Formula & Method & Remark & Transition-state energy relative to the separately adsorbed reactants [eV] \\
\hline
the reaction Ru(Cp)* + O* → Ru* + cyclo[CH(O)CHCHCHCH]* on Ru(0001) & r2SCAN+rVV10//rev-vdW-DF2 & the same calculation in rev-vdW-DF2 missed its lab check; the saddle is only one stage's, and another may be higher; DFT didn't follow the whole path & 2.55 \\
the reaction MoBr2* + H* → MoBr* + HBr* on Mo(110) & optB88-vdW//rev-vdW-DF2 & the same calculation in rev-vdW-DF2 missed its lab check; probably too high; only an estimate, as no saddle converged; the top lies below the separated reactants or products & 2.31 \\